Calculated properties

Q: What does DFT (r2SCAN) give for Ba3FeMo2O9 (P4/mmm) (wavelength: 555, thickness: 200)?
A: The 555 nm reflectivity contrast between light polarizations is 2 points.

Q: What does DFT (r2SCAN) give for orthorhombic perovskite CaCoO3?
A: The mean atomic volume is 11 A^3/atom.

Q: What does r2SCAN+rVV10 give for Cs2CdGeO4 (Pca2_1, no. 29)?
A: The B0 is 57 GPa.

Q: What does Ziman's formula (on r2SCAN's electron-phonon coupling, with PBEsol's spin-orbit correction) give for Na2LuS2 (P-3m1, no. 164) (spin-orbit: if heavy)?
A: The phonon-limited TCR at 300 K (r2SCAN, including any SOC correction) is 0.354 % per K.